## delafossite CuAlO₂ (space group No. 166)
r²SCAN results
E(VB) − E(VB−1): 0.97 eV